Relaxed structures from a DFT study of the reaction O-H* + O-Hf(OH)3* → (O)2Hf(OH)2* + H2O (condensation; following O-H* + HfCl4 → O-HfCl3* + HCl and then O-HfCl3* + H2O → O-HfCl2(OH)* + HCl and then O-HfCl2(OH)* + H2O → O-HfCl(OH)2* + HCl and then O-HfCl(OH)2* + H2O → O-Hf(OH)3* + HCl; the grafted Hf is bonded to one O and two OH of the surface) on hydroxylated α-Al2O3(0001), with 15.3 bridging OH per nm²

They can include metastable forms and reference structures, such as a clean host or a free molecule. Learned potentials proposed many of the starting structures, and made any amorphous part.

A slab (Al49H21HfO86), relaxed in r2SCAN+rVV10 with the first 35 atoms held:
157
Lattice="12.5758 0 0 -6.2879 10.891 0 0 0 22.5" pbc="T T F"
Al 0.001 0 6
Al 8.085 1.556 6
Al 3.594 3.112 6
Al -0.897 4.668 6
Al 7.187 6.224 6
Al 2.696 7.78 6
Al -1.796 9.335 6
O 11.002 0.59 6.137
O 1.299 1.069 6.137
O 3.871 1.453 6.137
O 6.511 2.146 6.137
O 9.383 2.625 6.137
O -0.621 3.009 6.137
O 2.019 3.702 6.137
O 4.892 4.181 6.137
O 7.464 4.565 6.137
O -2.472 5.258 6.137
O 0.401 5.737 6.137
O 2.972 6.121 6.137
O 5.612 6.814 6.137
O -4.091 7.293 6.137
O -1.519 7.677 6.137
O 1.121 8.369 6.137
O 3.994 8.848 6.137
O 6.565 9.233 6.137
O -3.37 9.925 6.137
O -0.498 10.404 6.137
O 2.074 10.788 6.137
Al 5.39 1.038 7.002
Al 0.899 2.594 7.002
Al 8.984 4.149 7.002
Al 4.492 5.705 7.002
Al 0.001 7.261 7.002
Al -4.49 8.817 7.002
Al 3.594 10.373 7.002
Al 2.695 0.519 7.28
Al 10.781 2.074 7.281
Al 6.289 3.631 7.28
Al 1.797 5.189 7.283
Al -2.693 6.742 7.279
Al 5.388 8.298 7.281
Al 0.9 9.853 7.282
O 4.274 0.067 8.282
O 6.789 0.561 8.278
O 9.601 0.933 8.277
O -0.214 1.62 8.281
O 2.297 2.115 8.28
O 5.103 2.488 8.279
O 7.869 3.178 8.281
O 10.382 3.673 8.277
O 0.615 4.044 8.281
O 3.375 4.734 8.279
O 5.891 5.226 8.276
O 8.699 5.601 8.278
O -1.115 6.291 8.278
O 1.398 6.782 8.279
O 4.207 7.155 8.28
O 6.972 7.844 8.281
O -3.091 8.337 8.278
O -0.286 8.712 8.276
O 2.482 9.402 8.279
O 4.995 9.894 8.278
O -4.773 10.268 8.281
Al 0.001 -0.001 9.149
Al 8.09 1.555 9.15
Al 3.589 3.116 9.143
Al -0.897 4.671 9.144
Al 7.186 6.218 9.145
Al -1.792 9.331 9.147
Al 2.694 7.777 9.163
Al 5.39 1.041 9.608
Al 0.897 2.601 9.619
Al 8.988 4.149 9.611
Al 4.478 5.712 9.615
Al 0.004 7.261 9.617
Al -4.494 8.811 9.607
Al 3.593 10.368 9.611
O 8.365 0.129 10.459
O 11.192 0.472 10.469
O 1.119 0.964 10.472
O 3.864 1.679 10.471
O 6.693 2.037 10.467
O 9.197 2.517 10.464
O -0.638 3.217 10.455
O 2.203 3.59 10.484
O 4.717 4.075 10.451
O 7.472 4.79 10.468
O -2.291 5.155 10.467
O 0.203 5.631 10.468
O 2.967 6.343 10.471
O 5.8 6.7 10.462
O 8.305 7.189 10.471
O -1.515 7.894 10.476
O 1.304 8.277 10.451
O 3.81 8.743 10.466
O 6.569 9.451 10.467
O -3.181 9.803 10.461
O -0.682 10.301 10.46
Al 2.702 0.498 11.351
Al 10.775 2.055 11.396
Al 6.295 3.631 11.386
Al -2.691 6.739 11.392
Al 5.383 8.287 11.395
Al 0.912 9.862 11.379
Al 1.788 5.21 11.475
Al 8.062 1.583 11.721
Al 3.599 3.165 11.694
Al -0.883 4.668 11.693
Al 7.159 6.24 11.707
Al 2.669 7.794 11.742
Al -1.797 9.354 11.717
Al 6.27 10.887 11.721
O 4.068 0.004 12.603
O 6.936 0.456 12.604
H 4.831 0.608 12.628
O 9.594 1.105 12.575
O -0.425 1.49 12.634
O 5.112 2.654 12.563
O 7.665 3.105 12.626
O -2.028 3.552 12.577
H 8.412 3.725 12.644
O 0.629 4.254 12.603
O 3.183 4.643 12.625
O 6.041 5.109 12.603
O 8.684 5.807 12.633
O -1.296 6.19 12.617
O 1.565 6.685 12.613
O 4.219 7.311 12.556
O 6.772 7.761 12.627
O -2.922 8.231 12.626
H 7.515 8.387 12.633
O -0.258 8.903 12.578
O 2.279 9.339 12.614
O 5.146 9.76 12.609
H 3.036 9.948 12.636
O -4.747 10.461 12.57
O 2.467 2.038 12.671
H 3.896 5.297 12.706
H 0.651 6.988 12.706
H 7.337 0.171 13.429
H 2.953 1.67 13.428
H 6.441 4.826 13.429
H 5.511 9.47 13.448
H 9.782 1.35 13.481
H 5.251 2.932 13.469
H -1.949 3.445 13.536
H -1.613 5.926 13.484
H 8.659 6.293 13.46
H 4.336 7.505 13.485
H -2.488 8.021 13.455
H -0.101 9.206 13.472
H -4.54 10.657 13.487
Hf 0.608 2.679 13.741
O -0.82 3.244 15.035
O 1.804 1.749 15.101
H 1.694 1.695 16.049
H -0.967 3.176 15.976

A slab (Al49H21HfO86), relaxed in r2SCAN+rVV10 with the first 35 atoms held:
157
Lattice="12.5758 0 0 -6.2879 10.891 0 0 0 22.5" pbc="T T F"
Al 0.001 0 6
Al 8.085 1.556 6
Al 3.594 3.112 6
Al -0.897 4.668 6
Al 7.187 6.224 6
Al 2.696 7.78 6
Al -1.796 9.335 6
O 11.002 0.59 6.137
O 1.299 1.069 6.137
O 3.871 1.453 6.137
O 6.511 2.146 6.137
O 9.383 2.625 6.137
O -0.621 3.009 6.137
O 2.019 3.702 6.137
O 4.892 4.181 6.137
O 7.464 4.565 6.137
O -2.472 5.258 6.137
O 0.401 5.737 6.137
O 2.972 6.121 6.137
O 5.612 6.814 6.137
O -4.091 7.293 6.137
O -1.519 7.677 6.137
O 1.121 8.369 6.137
O 3.994 8.848 6.137
O 6.565 9.233 6.137
O -3.37 9.925 6.137
O -0.498 10.404 6.137
O 2.074 10.788 6.137
Al 5.39 1.038 7.002
Al 0.899 2.594 7.002
Al 8.984 4.149 7.002
Al 4.492 5.705 7.002
Al 0.001 7.261 7.002
Al -4.49 8.817 7.002
Al 3.594 10.373 7.002
Al 2.695 0.519 7.281
Al 10.781 2.074 7.281
Al 6.288 3.63 7.281
Al 1.797 5.189 7.282
Al -2.693 6.743 7.28
Al 5.389 8.298 7.281
Al 0.899 9.854 7.281
O 4.272 0.067 8.283
O 6.787 0.561 8.278
O 9.599 0.937 8.279
O -0.215 1.62 8.279
O 2.296 2.115 8.278
O 5.102 2.487 8.281
O 7.871 3.178 8.285
O 10.383 3.674 8.281
O 0.615 4.044 8.277
O 3.376 4.735 8.276
O 5.892 5.224 8.275
O 8.701 5.6 8.283
O -1.118 6.291 8.277
O 1.398 6.787 8.276
O 4.209 7.156 8.278
O 6.975 7.841 8.283
O -3.091 8.335 8.281
O -0.288 8.714 8.277
O 2.482 9.404 8.279
O 4.996 9.892 8.274
O -4.773 10.264 8.279
Al 3.585 3.117 9.148
Al -0.892 4.672 9.138
Al 7.185 6.216 9.144
Al -6.286 10.888 9.146
Al 8.086 1.553 9.151
Al 2.696 7.779 9.161
Al -1.794 9.335 9.151
Al 5.381 1.043 9.612
Al 0.9 2.597 9.62
Al 8.991 4.151 9.613
Al 4.477 5.711 9.613
Al 0.007 7.27 9.614
Al -4.49 8.808 9.611
Al 3.591 10.367 9.608
O 4.707 4.073 10.448
O 1.304 8.287 10.45
O 8.366 0.139 10.461
O 11.19 0.462 10.457
O 1.114 0.956 10.464
O 3.855 1.678 10.475
O 6.692 2.04 10.467
O 9.204 2.531 10.484
O -0.631 3.216 10.461
O 2.203 3.596 10.472
O 7.47 4.783 10.474
O -2.285 5.15 10.484
O 0.213 5.638 10.451
O 2.971 6.351 10.464
O 5.804 6.696 10.459
O 8.311 7.179 10.481
O -1.514 7.898 10.478
O 3.812 8.743 10.462
O 6.57 9.44 10.467
O -3.185 9.804 10.467
O -0.685 10.306 10.463
Al 2.688 0.505 11.374
Al 10.789 2.034 11.39
Al 6.263 3.625 11.38
Al -2.681 6.742 11.393
Al 5.385 8.278 11.396
Al 0.91 9.873 11.381
Al 1.808 5.222 11.473
Al 8.062 1.599 11.724
Al 3.567 3.156 11.706
Al -0.843 4.689 11.678
Al 7.163 6.234 11.706
Al 2.672 7.808 11.738
Al -1.804 9.361 11.722
Al 6.275 10.867 11.716
O 4.056 0.005 12.611
O 6.94 0.471 12.609
H 4.807 0.622 12.642
O 9.588 1.14 12.583
O -0.443 1.445 12.619
O 5.09 2.648 12.561
O 7.639 3.119 12.634
H 8.268 3.853 12.609
O 0.662 4.284 12.585
O 3.2 4.659 12.615
O 6.026 5.114 12.589
O 8.696 5.749 12.637
O -1.282 6.197 12.601
O 1.569 6.702 12.607
O 4.218 7.311 12.551
O 6.781 7.745 12.632
O -2.93 8.216 12.62
H 7.515 8.382 12.648
O -0.262 8.914 12.583
O 2.282 9.352 12.611
O 5.14 9.745 12.6
H 3.041 9.956 12.633
O -4.754 10.444 12.581
O 2.405 2.053 12.655
O -1.807 3.5 12.674
H 3.927 5.298 12.673
H 0.656 7.011 12.685
H 10.069 3.77 13.267
H 7.348 0.183 13.43
H 9.812 1.366 13.486
H 2.826 1.722 13.465
H 5.234 2.903 13.472
H 6.353 4.849 13.45
H -1.469 6.003 13.521
H 8.68 6.212 13.479
H 4.334 7.497 13.482
H -2.534 8.036 13.474
H -0.109 9.226 13.475
H 5.494 9.476 13.45
H -4.598 10.731 13.486
Hf 0.436 2.739 13.749
O 1.682 1.744 15.025
O -0.776 3.336 15.225
H 1.525 1.638 15.964
H -0.593 3.332 16.164
